First-principles data

cubic Hf1 Mo1 Ta1 W1 in F-43m
functional: PET-OMat-S (machine-learned potential)
K0: 192 GPa

Ca2PBr in R-3m
functional: LDA
K0: 43 GPa

tetragonal Nb1 Ta2 W3 in P4/mmm
functional: PET-MAD-S 1.6 (machine-learned potential)
K0: 177 GPa

rhombohedral I3 Pb1 Tl1 in R-3
functional: PBEsol
K0: 15 GPa

Ga3In2Bi5 in I-4m2
functional: PBEsol
K0: 39 GPa

rhombohedral Ag2 Mg1 Sr1 in R-3m
functional: HSE06
K0: 33 GPa

CsRbHfBr6 in I-4
functional: r2SCAN
remark: doubtful
K0: 12 GPa

rhombohedral Al4 In1 Sb5 in R3m
functional: PET-OMat-S (machine-learned potential)
K0: 45 GPa

tetragonal Pb1 Ta2 in I4/mmm
functional: PET-MAD-S 1.6 (machine-learned potential)
K0: 133 GPa

cubic Ag2 H6 Li1 Rh1 in Fm-3m
functional: PBEsol
K0: 81 GPa

hexagonal Cu2 Ga1 In1 Ti2 in P-6m2
functional: PBEsol
K0: 129 GPa

cubic Ca1 Cu4 Pd1 in F-43m
functional: HISS
K0: 93 GPa

monoclinic Se1 Te1 Zn2 in Cm
functional: MACE-MPA-0 (machine-learned potential)
remark: doubtful: this method may have relaxed the cell to another structure than the given one
K0: 21 GPa

tetragonal As1 Br2 F1 Sr3 in P4/mmm
functional: HSE06
K0: 33 GPa

monoclinic Ac1 As4 Cs2 La1 Li4 in C2/m
functional: PBEsol
K0: 31 GPa

Mg2CdZnSe2S2 in Amm2
functional: PBEsol
K0: 57 GPa

tetragonal Al4 Hf1 Ir5 in P4/mmm
functional: PBEsol
K0: 243 GPa

tetragonal Al1 N1 Sr1 in P4/nmm
functional: HSE12s
K0: 72 GPa

rhombohedral C1 Sn9 in R3m
functional: SevenNet-l3i5 (machine-learned potential)
K0: 46 GPa

orthorhombic C4 Cs1 K1 Na2 in Pmm2
functional: PBEsol
K0: 25 GPa

cubic Mg1 Mo2 S4 in Fd-3m
functional: PBEsol
K0: 110 GPa

In3GaSb4 in R3m
functional: PET-OMat-S (machine-learned potential)
K0: 38 GPa

TaNi in P4/nmm
functional: HSE06
K0: 230 GPa

tetragonal Na5 P1 S1 in P4/mmm
functional: SevenNet-l3i5 (machine-learned potential)
K0: 27 GPa